Computed values

According to DFT-r2SCAN, Sn-doped tetragonal HfO₂ (P42/nmc) with 3.12% of the cation sites substituted (fully relaxed Hf₃₁SnO₆₄ supercell, one special quasi-random structure) (remark: not checked against measurements; the atoms moved further after the cell was relaxed, which leaves some stress) has a smallest of the three pseudocubic lattice parameters of 5.060 angstrom, a median of the three pseudocubic lattice parameters of 5.060 angstrom and a longest pseudocubic lattice constant of 5.214 angstrom. According to r²SCAN+rVV10, monoclinic P21/c ZrO₂ with 6.25% cation-site Zn doping and 3.12% of O sites vacant for charge compensation (fully relaxed Zr₃₀Zn₂O₆₂ supercell, one special quasi-random structure) (remark: not checked against measurements) has a smallest of the three pseudocubic lattice parameters of 5.142 angstrom, a median of the three pseudocubic lattice parameters of 5.205 angstrom and a longest pseudocubic lattice constant of 5.300 angstrom. According to DFT-r2SCAN, Sr-doped tetragonal ZrO₂ (P42/nmc, 6.25% cation substitution, 3.12% of O sites vacant for charge compensation) with dopants sequentially filling adjacent cation planes perpendicular to the b axis of the polar phase (no applied stress or strain, modeled with a Zr₃₀Sr₂O₆₂ cell) (remark: not checked against measurements) has a smallest of the three pseudocubic lattice parameters of 5.142 angstrom, a median of the three pseudocubic lattice parameters of 5.152 angstrom and a longest pseudocubic lattice constant of 5.166 angstrom. According to r²SCAN+rVV10, tetragonal P42/nmc Hf₀.₅Zr₀.₅O₂ with La and Ta substituting 6.25% and 6.25% of the cations, respectively (polar-phase (001) in-plane lattice, ε_∥ = -2%, this phase in its lowest-energy epitaxial orientation, single quasirandom Hf₁₄Zr₁₄La₂Ta₂O₆₄ supercell) (remark: not checked against measurements) has a smallest of the three pseudocubic lattice parameters of 4.977 angstrom, a median of the three pseudocubic lattice parameters of 5.167 angstrom and a longest pseudocubic lattice constant of 5.235 angstrom. At the DFT (LDA) level, antipolar Pbca-ZrO₂ with 4.69% O-site vacancies that are not charge-compensated (no applied stress or strain, modeled with a Zr₃₂O₆₁ cell) (remark: not checked against measurements) shows a smallest of the three pseudocubic lattice parameters of 4.988 angstrom, a median of the three pseudocubic lattice parameters of 4.996 angstrom and a longest pseudocubic lattice constant of 5.213 angstrom. At the DFT (LDA) level, monoclinic P21/c Hf₀.₅Zr₀.₅O₂ with 6.25% cation-site Al doping and 1.56% of O sites vacant for charge compensation (fully relaxed Hf₁₅Zr₁₅Al₂O₆₃ supercell, one special quasi-random structure) (remark: not checked against measurements) shows a smallest of the three pseudocubic lattice parameters of 5.064 angstrom, a median of the three pseudocubic lattice parameters of 5.121 angstrom and a longest pseudocubic lattice constant of 5.227 angstrom. According to DFT-PBEsol, monoclinic P21/c HfO₂ with 6.25% cation-site Ca doping and 3.12% of O sites vacant for charge compensation (polar-phase (111) in-plane lattice, ε_∥ = +2%, this phase in its lowest-energy epitaxial orientation, single quasirandom Hf₃₀Ca₂O₆₂ supercell) (remark: not checked against measurements) has a smallest of the three pseudocubic lattice parameters of 4.965 angstrom, a median of the three pseudocubic lattice parameters of 5.125 angstrom and a longest pseudocubic lattice constant of 5.298 angstrom. At the r²SCAN+rVV10 level, antipolar orthorhombic (Pbca) Hf0.5Zr0.5O2 with Gd on 6.25% of the cation sites, Ce on 3.12% of the cation sites and compensating vacancies on 1.56% of the O sites (stress-free, one quasi-random Zr15Hf14Gd2CeO63 cell) (remark: not checked against measurements) shows a smallest of the three pseudocubic lattice parameters of 5.051 angstrom, a median of the three pseudocubic lattice parameters of 5.111 angstrom and a longest pseudocubic lattice constant of 5.260 angstrom.